First-principles data

formula; space group; system; method; remark; highest stable charge [e]; lowest stable charge [e]
Al2 As1 Sb1; P-4m2; C-on-As substitution, ordered phase of the alloy; hybrid DFT (HSE06); not checked against measurements; 0.00; -1